DFT results

Crystal & Symmetry & Case & Functional & Remark & Result \\
\hline
otherwise H-covered diamond(001)-2×1 & - & reaction Cl* + H* → HCl(g) (recombinative desorption) at the two atoms of one dimer (C-Cl and C-H), 1.01 nm² cell & r²SCAN+rVV10 & the saddle covers only part of the step & R(Cl-H) in the transition-state geometry, new bond 2.00 Å; transition-state interatomic distance of the C–H bond broken in the reaction 1.13 Å; transition-state interatomic distance of the C–Cl bond broken in the reaction 3.56 Å; lower limit of the transition-state imaginary frequency 68 cm-1 \\
monoclinic HfO2 & P21/c & Se on O's site, charge 0, on the O site with 3 Hf at 2.04 to 2.14 Å, atom: O with 3 Hf at 2.03 to 2.29 Å, 2.8 Å from the defect & r2SCAN & - & ground-state Bader charge of O -1.30 e; change in O Bader charge relative to the perfect crystal -0.01 e \\
gas-phase reaction W(CO)5(NCMe) → W(CO)5 + MeCN & - & NCMe: acetonitrile & CCSD(T)//PBE0-D3(BJ) & - & bond strength as the dissociation enthalpy at T = 298 K 143.7 kJ mol⁻¹ \\
clean (110) surface of rutile-phase SnO$_{2}$ following HCl adsorption to a coverage of 4.7 molecules/nm² & - & periodic surface cell, 1.29 nm² in area & r²SCAN+rVV10 & sensitive to the slab's thickness & mean Bader charge per added chlorine atom bonded to 1 Sn -0.60 e; mean Cl-Sn bond length for added Cl bonded to 1 Sn 2.397 Å \\
an O vacancy in amorphous In-Zn oxide (In:Zn = 5:1) & - & mean over samples & r2SCAN & a learned potential made the glass; not checked against measurements & long-range E$_{m}$ from the lowest-energy site in the +2 charge state 1.15 eV \\
clean Si0.25Ge0.75(001)-2×1, strained to the lattice of Si (−3.0%) & - & reaction AsH3(g) → AsH2* + H* (dissociative adsorption) at the two atoms of one dimer (bare Si and bare Si), 2.36 nm² cell & rev-vdW-DF2//r²SCAN+rVV10 & r2SCAN+rVV10 missed its lab check on barriers; one random arrangement of the alloy & transition-state energy relative to the adsorbed state 0.56 eV; relative energy of the transition state (zero = separated reactants) -0.16 eV; reverse barrier 1.95 eV \\
a-Al$_{2}$O$_{3}$ slab with 7.2 surface OH per nm² & - & reaction [CHO2]* + MoO2Cl2 → Cl* + [CHO2]MoO2Cl* at a full inhibitor layer of HCOOH (bound by HCOOH + OH* → CHO2* + H2O; 4.5 per nm²), 1.11 nm² of surface per supercell & rev-vdW-DF2//r²SCAN+rVV10 & not checked against measurements; one patch of a glass that a learned potential made; other bonds change too; the slab has a lower form & reaction energy from the separated reactants to the adsorbed products -0.37 eV \\
sinoite (disilicon dinitride oxide) & - & Ce replacing Si & DD-RSH-CAM & not checked against measurements & lowest stable net charge -3 e \\